DFT results

HSE gives a neutral vacancy on the Pt sublattice (VPt) in Hf6PtBi (Pm-3) (32-atom simulation cell, with respect to the elemental phases) (remark: doubtful: it includes the strain energy of another functional's geometry) an energy of formation of 5.88 eV. HSE gives the (001) facet of LiFeSn2O6 (C2/c) (5.5 Å slab) (remark: not the ground state) a net magnetization of 0.50 μ_B/atom. r²SCAN+rVV10 predicts that a neutral O vacancy (site 2 of 3) in tavorite-type HFeSO5 (C2/c) (32-atom cell) (remark: not the ground state) has a total spin magnetic moment of the cell of 20 μB and a largest on-site spin moment of 4.106 μB. HSE predicts that the (100) surface of HfTaN (P4/nmm) (8.2 Å film) (remark: doubtful: it includes the strain energy of another functional's geometry) has an E_surf of 2.61 J m⁻². r²SCAN gives the (100) surface of BaBiS2F (P4/nmm) (10.3 Å film) an E_surf of 0.56 J m⁻². GW (G0W0 from PBEsol) predicts that the (001) surface of CsAgBr2 (P4/nmm) (10.1 Å film) has a calculated Eg (direct) of 4.495 eV. BEEF-vdW predicts that neutral C at an interstitial site (C_i) in Sr3Pt4Zn4 (I-42m) (supercell of 33 atoms) has an electronic density of states near the Fermi level (within about 0.4 eV) of 0.373 states/eV per atom. HSE predicts that monoclinic europium orthophosphate has a largest on-site spin moment of 5.973 μB.